DFT results

rVV10 gives a sheet of germanium(II) sulfide (GeS) (P63mc) (layer count 2) a cleavage energy of 0.6 J/m².

r²SCAN+D3(BJ) predicts that a sheet of SnHgSe2 (R3m) (layer count 1) has a cleavage energy of 0.3 J/m².

r²SCAN+rVV10 gives a sheet of plumboselite (Pb3SeO5) (Cmc21) (layer count 1) a cleavage energy of 0.6 J/m².

rVV10 predicts that a sheet of In2S2Se (R-3m) (layer count 2) (remark: doubtful: the cells may differ in a second way, such as a distortion that only some of them made, so their differences needn't come from the stated change) has a cleavage energy of 0.3 J/m².

rev-vdW-DF2 predicts that a sheet of WMoO6 (Pm) (layer count 1) has a cleavage energy of 0.3 J/m².

rVV10 gives a sheet of NbSiSe (P4/nmm) (1 layer) a cleavage energy of 0.5 J/m².

rVV10 predicts that a sheet of stannous sulfide (SnS) (Cmc21) (layer count 3) has a cleavage energy of 0.5 J/m².

MACE-MPA-0+D3(BJ) (machine-learned potential) predicts that a sheet of ScSiSe3 (R-3) (layer count 4) has a cleavage energy of 0.4 J/m².

HSE06+D3 gives a sheet of Hf2ZrS3Se3 (P31m) (1 layer) a cleavage energy of 0.2 J/m².

rVV10 predicts that a sheet of Ni2PTe2 (P63/mmc) (layer count 3) has a cleavage energy of 0.5 J/m².

DFT-LDA gives a sheet of stibnite antimony(III) sulfide (Pnma) (layer count 2) a cleavage energy of 0.6 J/m².

rVV10 gives a sheet of AgBrCl (P21/m) (1 layer) a cleavage energy of 0.4 J/m².

r²SCAN+D3(BJ) gives a sheet of InGaSe2 (P3m1) (layer count 3) a cleavage energy of 0.3 J/m².

r²SCAN+D3(BJ) predicts that a sheet of TaSnS4 (P21/m) (layer count 1) has a cleavage energy of 0.4 J/m².

PET-OMat-S+D3(BJ) (machine-learned potential) gives a sheet of Hf3SnS8 (P2/m) (layer count 2) a cleavage energy of 0.4 J/m².

DFT-LDA predicts that a sheet of SiBiTe3 (P-31m) (1 layer) has a cleavage energy of 0.2 J/m².

HSE06+D3 predicts that a sheet of TiSnPtS6 (R3) (layer count 3) has a cleavage energy of 0.3 J/m².

rVV10 gives a sheet of diarsenic trioxide (As2O3) (P21) (layer count 2) a cleavage energy of 0.4 J/m².

PET-MAD-S 1.6+D3(BJ) (machine-learned potential) predicts that a sheet of Ca2CdI6 (C2/m) (layer count 1) has a cleavage energy of 0.2 J/m².

HSE06+D3 gives a sheet of AgInP2Se6 (P-31c) (layer count 4) a cleavage energy of 0.2 J/m².

PET-OMat-S+D3(BJ) (machine-learned potential) predicts that a sheet of SbSeCl (P21/m) (2 layers) has a cleavage energy of 0.3 J/m².

HSE06+D3 gives a sheet of AsSe2 (C2/m) (1 layer) a cleavage energy of 0.2 J/m².

r²SCAN+rVV10 predicts that a sheet of NiCuS4 (C2/c) (layer count 2) has a cleavage energy of 0.3 J/m².

HSE06+D3 predicts that a sheet of HgNO3I (Pnma) (layer count 1) has a cleavage energy of 0.2 J/m².

DFT-LDA gives a sheet of Y2O2BrI (P4mm) (1 layer) a cleavage energy of 0.2 J/m².

rVV10 gives a sheet of Sn2TeS6 (P-31m) (layer count 4) a cleavage energy of 0.4 J/m².

HSE06+D3 gives a sheet of WMoSe2Te2 (Cm) (3 layers) a cleavage energy of 0.3 J/m².

PET-OMat-S+D3(BJ) (machine-learned potential) gives a sheet of Bi5SbS4Te5 (Cm) (layer count 2) a cleavage energy of 0.4 J/m².

vdW-DF2 gives a sheet of Ge2ZrF8 (C2/m) (layer count 2) a cleavage energy of 0.4 J/m².

HSE06+D3 gives a sheet of alpha-anhydrous magnesium chloride (layer count 2) a cleavage energy of 0.2 J/m².

r²SCAN+rVV10 gives a sheet of silicon monotelluride (SiTe) (P-3m1) (layer count 1) a cleavage energy of 0.3 J/m².

r²SCAN+D3(BJ)-ATM gives a sheet of PdSnSe3 (P21/m) (1 layer) a cleavage energy of 0.3 J/m².